Calculated properties

Q: What does r2SCAN+rVV10 give for a two-dimensional crystal of Al$_{2}$TeSe (space group R3m) (2 layers) (remark: doubtful)?
A: The conduction band minimum below the vacuum level is 3.66 eV.